Within PBE, half-Heusler BiPtLu(110) (space group F-43m) (4.6 Å thick film) (remark: doubtful) is found to have a density of states within about 0.2 eV of the Fermi level of 0.183 states/eV per atom. A 2D slab of monoclinic Ta<sub>2</sub>PdS<sub>6</sub> (tantalum palladium sulfide) (space group C2/m) (2-layer) was studied in LDA, where its density of states within about 0.2 eV of the Fermi level equals 0.152 states/eV per atom. CsCl-type WTa was studied in LDA, where its density of states within about 0.2 eV of the Fermi level equals 0.707 states/eV per atom and its mean Fermi velocity equals 6.973 10⁵ m/s. The (0001) surface of hcp Co (space group P63/mmc) (14.1 Å film) was studied in PW91, where its density of states within about 0.2 eV of the Fermi level equals 0.932 states/eV per atom, its spin polarisation near the Fermi level equals -66.12 % and its largest spin moment on one atom equals 1.674 μB. Within PBEsol, rhombohedral CdGePAs (space group R3m) is found to have a density of states within about 0.2 eV of the Fermi level of 0.198 states/eV per atom. The (001) facet of monoclinic Mg<sub>2</sub>Zn intermetallic (space group C2/c) (7.5 Å thick film) was studied in PBE, where its density of states within about 0.2 eV of the Fermi level equals 0.449 states/eV per atom. Within PBE, orthorhombic WMo intermetallic (space group Pmmm) is found to have a density of states within about 0.2 eV of the Fermi level of 0.526 states/eV per atom. Within PBE+D3(BJ), CrB-type calcium monosilicide (space group Cmcm) is found to have a density of states within about 0.2 eV of the Fermi level of 0.439 states/eV per atom. Within PBE, the (11-20) surface of Nb2CO (space group P-6m2) (7.5 Å film) is found to have a density of states within about 0.2 eV of the Fermi level of 0.641 states/eV per atom. The (010) facet of orthorhombic TiW intermetallic (space group Cmmm) (11.3 Å thick film) was studied in r²SCAN+rVV10, where its density of states within about 0.2 eV of the Fermi level equals 1.319 states/eV per atom. Within BLYP, the (001) surface of Pd (space group Fm-3m) (7.8 Å film) is found to have a density of states within about 0.2 eV of the Fermi level of 2.066 states/eV per atom. Within WC, CsCl-type AlIr(110) (10.5 Å thick film) is found to have a density of states within about 0.2 eV of the Fermi level of 0.349 states/eV per atom. Within PBEsol, the (100) facet of tetragonal VTaO<sub>4</sub> (vanadium tantalum oxide) (space group I-4m2) (7.7 Å thick film) is found to have a density of states within about 0.2 eV of the Fermi level of 0.470 states/eV per atom, a spin polarisation near the Fermi level of 96.79 % and a largest spin moment on one atom of 1.791 μB. The (100) facet of tetragonal CoNi<sub>2</sub>Si<sub>6</sub> (cobalt nickel silicide) (space group I4/mmm) (3.8 Å thick film) was studied in PBE, where its density of states within about 0.2 eV of the Fermi level equals 0.504 states/eV per atom. The (11-20) facet of trigonal NiCuAl intermetallic (space group P3m1) (5.3 Å thick film) was studied in r2SCAN, where its density of states within about 0.2 eV of the Fermi level equals 0.515 states/eV per atom. Within PBEsol, trigonal PtSSe (space group P3m1) (remark: doubtful) is found to have a density of states within about 0.2 eV of the Fermi level of 0.151 states/eV per atom. The (11-20) facet of hexagonal NiCu intermetallic (space group P-6m2) (8.6 Å thick film) was studied in optB86b-vdW, where its density of states within about 0.2 eV of the Fermi level equals 1.149 states/eV per atom, its spin polarisation near the Fermi level equals -37.47 % and its largest spin moment on one atom equals 0.348 μB. The (10-10) facet of trigonal CoCuSn<sub>2</sub> intermetallic (space group P-3m1) (6.9 Å thick film) was studied in r2SCAN, where its density of states within about 0.2 eV of the Fermi level equals 0.599 states/eV per atom. Within optB88-vdW, a 2D slab of 1T-titanium(IV) selenide (1-layer-thick film) is found to have a density of states within about 0.2 eV of the Fermi level of 0.254 states/eV per atom. The (0001) surface of Ga (space group R-3m) (18.4 Å film) was studied in r2SCAN, where its density of states within about 0.2 eV of the Fermi level equals 0.369 states/eV per atom. Within PBE, Heusler GaPd<sub>2</sub>Li(110) (10.5 Å thick film) is found to have a density of states within about 0.2 eV of the Fermi level of 0.349 states/eV per atom. The (110) facet of cubic CoCuAl intermetallic (space group F-43m) (7.7 Å thick film) was studied in r2SCAN, where its density of states within about 0.2 eV of the Fermi level equals 0.467 states/eV per atom, its spin polarisation near the Fermi level equals -41.97 % and its largest spin moment on one atom equals 1.966 μB. Within PBE+rVV10L, a thin film exposing the (10-11) face of indium metal (approximately 12 Å thick, with Sn on the outermost In sites) is found to have a density of states within about 0.2 eV of the Fermi level of 0.470 states/eV per atom. Within PBEsol, the (001) facet of orthorhombic SnBi intermetallic (space group Cmce) (6.5 Å thick film) (remark: doubtful) is found to have a density of states within about 0.2 eV of the Fermi level of 0.384 states/eV per atom. tetragonal BiCuOTe (space group P4/nmm) was studied in PBEsol (remark: doubtful), where its density of states within about 0.2 eV of the Fermi level equals 0.081 states/eV per atom. trigonal GaIn<sub>2</sub>Te<sub>2</sub>Se(11-20) (space group P3m1) (6.3 Å thick film) was studied in r2SCAN, where its density of states within about 0.2 eV of the Fermi level equals 0.183 states/eV per atom. A 2D slab of monoclinic NbMoS<sub>4</sub> (niobium molybdenum sulfide) (space group Cm) (1-layer-thick film) was studied in r²SCAN+rVV10, where its density of states within about 0.2 eV of the Fermi level equals 0.473 states/eV per atom. Within PBE, the (010) surface of TiVWN3 (space group Amm2) (8.5 Å film) is found to have a density of states within about 0.2 eV of the Fermi level of 0.543 states/eV per atom. Within LDA, a sheet of Sc2SeTe2 (space group R-3m) (2 layers) is found to have a density of states within about 0.2 eV of the Fermi level of 0.126 states/eV per atom. Within PBE, the (010) facet of monoclinic AgCu<sub>2</sub>Sn intermetallic (space group P2<sub>1</sub>/m) (8.9 Å thick film) is found to have a density of states within about 0.2 eV of the Fermi level of 0.292 states/eV per atom. Within PBE, the (010) surface of CoNiGeSi (space group Pmn21) (5.3 Å film) is found to have a density of states within about 0.2 eV of the Fermi level of 1.044 states/eV per atom. A thin film exposing the (0001) face of Mg<sub>3</sub>Au intermetallic (approximately 8 Å thick, with Hg on the outermost Mg sites) was studied in PBEsol, where its density of states within about 0.2 eV of the Fermi level equals 0.395 states/eV per atom.